formula & symmetry & system & functional & remark & result & measured \\
\hline
hcp elemental lithium (0001) surface & P63/mmc, #194 & thickness t = 12.7 Å & rSCAN & - & work function φ 3.40 eV & Li (Im-3m): work function 2.87 eV \\
RuCo5 & C2/m & (100) surface, 18.3 Å film & PBEsol & - & E_surf 2.60 J/m2 & - \\
zinc-blende boron monophosphide (110) surface & - & thickness t = 9.5 Å & LDA (VWN) & doubtful: it includes the strain energy of another functional's geometry & E_surf 2.40 J/m2 & - \\
Cu-Zn-Bi compound Cu6ZnBi & P-6m2, #187 & - & SevenNet-l3i5 (machine-learned potential) & - & atomic volume 14.3 Å3/atom & - \\
NaAgCO3 & P63/mmc, #194 & - & RPBE & doubtful: it includes the strain energy of another functional's geometry & alloy formation enthalpy from the P63/mmc parent compounds Na2CO3 and Ag2CO3 -17.60 meV/atom & - \\
GaAlP2 & P3m1 & (11-20) surface, 9.6 Å film & HSE06@PBE & - & valence band maximum below the vacuum level 6.08 eV & - \\
Ni-Fe compound NiFe & - & (101) film, slab thickness ca. 10 Å, Miller indices {111} in the underlying cubic lattice, Ru substitution at the outermost Fe positions & PBE & - & average DOS within approximately ±0.2 eV of the Fermi level 1.148 states/eV per atom; spin polarization around the Fermi energy -18.64 %; largest local spin magnetic moment μ_spin 2.598 μ_B & - \\
germanium-IV & - & neutral Ge vacancy (VGe), 32 atoms/cell & PBEsol & - & average DOS within approximately ±0.4 eV of the Fermi level 0.247 states/eV per atom & - \\
CaMg2AsN & C2/m, #12 & - & PET-MAD-S 1.6 (machine-learned potential) & - & atomic volume 21.3 Å3/atom & - \\
InGaZnO4 (indium gallium zinc oxide) & R3m, #160 & (11-20) slab, thickness t = 6.6 Å & PBEsol & - & valence band maximum below the vacuum level 6.38 eV & - \\
ordered Ge0.75Si0.25O2 & P2/m, #10 & neutral Si-on-Ge antisite (SiGe) (site 1 of 2), 48 atoms/cell & PBE & - & mean outward displacement of first-shell atoms from the defect site -0.076 Å; greatest distance moved by any host atom 0.088 Å & - \\
LuBi2O4Cl & P4/mmm, #123 & neutral Bi self-interstitial (Bi(i)), supercell size: 32 atoms, reference: pure elements & PBE+D4 & doubtful: it includes the strain energy of another functional's geometry & ΔEf 4.92 eV & - \\
Ga3Al2InSb6 (gallium aluminum indium antimonide) & Cm, #8 & - & rev-vdW-DF2 & doubtful: the cells may differ in a second way, such as a distortion that only some of them made, so their differences needn't come from the stated change & average DOS within approximately ±0.4 eV of the Fermi level 0.398 states/eV per atom & - \\
marcasite-type ruthenium diantimonide (100) surface & - & thickness t = 9.0 Å & revTPSS & - & work function φ 4.58 eV & - \\
InN (indium mononitride) & F-43m, #216 & (110) slab, thickness t = 3.6 Å & PET-OMat-S (machine-learned potential) & - & E_surf 1.07 J/m2 & - \\
ordered Cd0.5Zn0.5Te (11-20) surface & P3m1, #156 & thickness t = 6.7 Å & HSE06@PBE & - & calculated Eg 2.58 eV & - \\
PdNiGeSi & P21 & Pt substituting for Ni, 1 in 8 & AM05 & - & average DOS within approximately ±0.4 eV of the Fermi level 0.334 states/eV per atom & - \\
NbWS3Se & P3m1, #156 & neutral Nb-on-Se antisite (NbSe), +2% biaxial strain in the (0001) plane, 24-atom supercell & LDA & - & average DOS within approximately ±0.4 eV of the Fermi level 0.321 states/eV per atom & - \\
PdAs2 (palladium diarsenide) & I4/mmm, #139 & sheet, 2 monolayers & LDA (VWN) & doubtful & average DOS within approximately ±0.2 eV of the Fermi level 0.403 states/eV per atom & - \\
Al-Co compound AlCo & P4/mmm, #123 & - & optB88-vdW & - & average DOS within approximately ±0.4 eV of the Fermi level 0.459 states/eV per atom; Voigt–Reuss–Hill shear modulus 106.8 GPa; E_Hill 268.5 GPa; VRH Poisson's ratio 0.258; longitudinal sound speed in the polycrystalline material 7.327 km s⁻¹; vt (polycrystal) 4.187 km s⁻¹ & Co0.4989Al0.4989 (alloy, B2, Pm-3m): Young's modulus 296 GPa (polycrystal, 298 K, piezoelectric ultrasonic composite oscillator) \\
low quartz (silicon(IV) oxide) & - & (0001) slab, thickness t = 9.1 Å & LDA & - & E_vac − E_CBM 4.59 eV & SiO2 (amorphous): electron affinity 0.9 eV (300 K, approximate) \\
KSb2 (potassium antimonide) & C2/m, #12 & (010) slab, thickness t = 8.4 Å & PBE+D3(BJ) & - & E_vac − E_CBM 3.47 eV & - \\
2H-WS2 & P63/mmc & Cl substituting for S, under +3% of biaxial strain in the (0001) plane, 1 in 16 & LDA & doubtful & calculated maximum bandgap in the neighbourhood of the Fermi energy 0.342 eV & undoped WS2 (P63/mmc): band gap 1.4 eV (bulk, indirect) \\
HfTiIr2Si4 & Pm & - & PBEsol & - & average DOS within approximately ±0.4 eV of the Fermi level 0.505 states/eV per atom & - \\
α-gallium sesquioxide (0001) surface & R-3c, #167 & thickness t = 9.0 Å & PBEsol & - & valence band maximum below the vacuum level 6.97 eV & - \\
K2WBr6 & Fm-3m & - & PET-OMat-S (machine-learned potential) & - & ΔEf -1.18 eV per atom & K2WBr6 (phase not stated): formation enthalpy -1085 kJ/mol (single crystal, 298 K) \\
rutile TiO2 & P42/mnm & (100) surface, 6.9 Å film & r2SCAN & - & mean distance to the closest neighbouring atom 1.875 Å; geometric slab thickness excluding atomic radii 6.460 Å; shortest interatomic distance 1.848 Å & - \\
ordered AlSe0.75S0.25 & P3m1, #156 & neutral Se-site vacancy (VSe) (site 1 of 3), supercell size: 32 atoms, reference: pure elements & r²SCAN+D3(BJ) & - & ΔEf 3.69 eV & - \\
β-quartz-type beryllium difluoride & - & substitutional Cu on the Be site (CuBe), 1-in-9 replacement & LDA+U & - & total spin moment ms of the cell 1 μ_B; largest local spin magnetic moment μ_spin 0.812 μ_B & - \\
Ca-Au-Cd compound CaAu2Cd & Fm-3m, #225 & (110) slab, thickness t = 7.3 Å & r2SCAN & doubtful & average DOS within approximately ±0.2 eV of the Fermi level 0.368 states/eV per atom & - \\
Fe3Ni20B6 (iron nickel boride) & Fm-3m, #225 & substitutional Pt on the Ni site (PtNi) (3-fold site), 1-in-20 replacement & PBE & - & a 10.55 Å; average distance from the dopant site to its 3 nearest neighbors 2.183 Å; relative change in mean atomic volume 2.121 % & - \\
InGaAlSbAs2 & Pm & - & PBEsol & - & ΔEf -0.20 eV per atom & - \\